Calculated properties

Mg₁₄GaSn (P6̄m2, no. 187), neutral Mg-site vacancy (next to 12 Mg), 32 atoms per supercell, pure elements as reference / hybrid DFT (HSE06) (remark: doubtful: it includes the strain energy of another functional's geometry) / formation energy E_f: 0.9 eV
half-Heusler TiPtGe, substitutional Sc on the Pt site, 1 of 8 replaced / DFT (PBEsol) / substitution energy E_sub: 5.3 eV
Zn2InSb2 (P-3m1), (10-11) surface, 13.4 Å film / hybrid DFT (HSE06) / near-Fermi-level density of states (DOS, window half-width ≈ 0.2 eV): 0.311 states/eV per atom
TiCoSi(010) (P2₁/m, no. 11), 5.5 Å thick / DFT (PBEsol) / surface energy γ: 2.9 J/m^2